Calculated properties

r²SCAN+rVV10 run on α-cristobalite SiO2(101) with 4.9 single silanols per nm², reaction O-H* + TiI4 → O-TiI3* + HI (first ligand exchange), 1.63 nm² cell finished: change in outward dipole moment per cell from the pre-reaction to the post-reaction surface (any gaseous product removed) = 0.00 e Å
r²SCAN+rVV10 run on Si(100)-(2×1), with one Cl on each dimer atom, etch step (*Si)2(*SiCl)SiCl + H2O(g) → (*Si)2SiCl(OH) + *SiHCl (H2O breaking the Si-Si dimer bond), 1.18 nm² cell finished: outward dipole moment of the cell at the TS relative to the unreacted surface = 0.20 e Å, Hirshfeld (stockholder) charge of the reacting oxygen atom in the activated complex = -0.15 e, Hirshfeld (stockholder) charge of the reacting hydrogen atom in the activated complex = 0.06 e, change Δp in the outward component of the cell's electric dipole moment from the starting surface to the final state with products adsorbed = 0.16 e Å
r²SCAN+rVV10 run on β-Si3N4(0001) with surface group densities of 6.0 nm⁻² for NH2 and 6.0 nm⁻² for NH, etch step (*N)2(*NH)HfF + HF(g) → (*N)2HfF2···*NH2 (HF adding across the Hf-N back bond (to *NH); Hf in place of the reacting Si atom; the site also has a dative bond to *NH), supercell cross-section 1.50 nm² finished: change Δp in the outward component of the cell's electric dipole moment from the starting surface to the final state with products adsorbed = -0.15 e Å
r²SCAN+rVV10 run on F-covered 4H-SiC(0001) with one adatom bound to each topmost Si, etch step (*C)3SiF + HF(g) → (*C)2SiF2 + *CH (HF breaking the Si-C back bond), supercell cross-section 0.98 nm² (remark: on the hexagonally stacked one of this polytype's two terraces) finished: change Δp in the outward component of the cell's electric dipole moment from the starting surface to the final state with products adsorbed = 0.02 e Å
r²SCAN+rVV10 run on bare MgO(100), etch step COF2(g) → COF (on 1 Mg and 1 O) + F (on 2 Mg) (COF2 breaking its C-F bond), 1.41 nm² cell (remark: the product is barely a minimum) finished: change Δp in the outward component of the cell's electric dipole moment from the starting surface to the final state with products adsorbed = -0.62 e Å
r²SCAN+rVV10 run on (100)-oriented Si0.5Ge0.5 with a 2×1 surface whose dimer atoms each carry one Cl, etch step (*Ge)(*Si)(*SiCl)GeCl + Cl2(g) → (*Si)(*SiCl)GeCl2 + *GeCl (Cl2 breaking the Ge-Ge back bond), at the Ge that starts bonded to Cl at 2.16, Si at 2.40, Si at 2.47 and Ge at 2.44 Å, whose 2.44 Å bond breaks, 1.22 nm² cell (remark: one random arrangement of the alloy) finished: outward dipole moment of the cell at the TS relative to the unreacted surface = -0.20 e Å, change Δp in the outward component of the cell's electric dipole moment from the starting surface to the final state with products adsorbed = -0.05 e Å
r²SCAN+rVV10 run on bare a-Al2O3, reaction SiMe3(NMe2) → SiMe3* + NMe2* (dissociative adsorption), slab area 1.11 nm² per cell (remark: one patch of a glass that a learned potential made) finished: change in the cell's outward dipole (with the products adsorbed, from the surface before the step) = 0.59 e Å
r²SCAN+rVV10 run on clean (10-10) face of ZnO in the wurtzite structure, etch step PF3(g) → F (on 2 Zn) + PF2 (on 1 O and 1 Zn) (PF3 breaking its P-F bond), supercell cross-section 1.34 nm² (remark: the saddle covers only a later part of the step) finished: outward dipole moment of the cell at the TS relative to the unreacted surface = -0.29 e Å
r²SCAN+rVV10 run on H-covered GaP(001)-2×2, reaction GaCl(g) → GaCl* (adsorption of a growth species), one H on each dimer, 1.18 nm² cell finished: change in the cell's outward dipole (with the molecule adsorbed, from the slab before adsorption) = -0.07 e Å
r²SCAN+rVV10 run on bare GaN(10-10), etch step CH3Cl(g) → CH3 (on 1 N) + Cl (on 1 Ga) (CH3Cl breaking its C-Cl bond), 0.99 nm² cell finished: change Δp in the outward component of the cell's electric dipole moment from the starting surface to the final state with products adsorbed = -0.18 e Å
r²SCAN+rVV10 run on H-terminated Ge(110) (one H per surface Ge atom), etch step (*Ge)(*GeH)2GeH + HF(g) + NH3(g) → (*Ge)(*GeH)2GeF + H2(g) + NH3(g) (HF replacing H, with NH3 as the proton's relay), supercell cross-section 1.36 nm² finished: outward dipole moment of the cell at the TS relative to the unreacted surface = 0.49 e Å, Hirshfeld (stockholder) charge of the reacting germanium atom in the activated complex = 0.17 e, Hirshfeld (stockholder) charge of the reacting fluorine atom in the activated complex = -0.26 e, Hirshfeld (stockholder) charge of the reacting nitrogen atom in the activated complex = -0.12 e, change in outward dipole moment per cell after the reaction step and removal of any gaseous product, relative to the surface before the step = -0.16 e Å
r²SCAN+rVV10 run on bare a-InGaZnO4, reaction H2 → H* + H* (dissociative adsorption), slab area 1.16 nm² per cell (remark: a product with both H on O may be much lower; one patch of a glass that a learned potential made) finished: change in the cell's outward dipole (with the products adsorbed, from the surface before the step) = 0.30 e Å
r²SCAN+rVV10 run on AlN(10-10) with all outermost Al and N atoms singly capped by F and H respectively, etch step *NH + HBr(g) → Br (on 1 Al) + *NH-H (HBr splitting its H-Br bond), supercell cross-section 0.93 nm² finished: change Δp in the outward component of the cell's electric dipole moment from the starting surface to the final state with products adsorbed = -0.10 e Å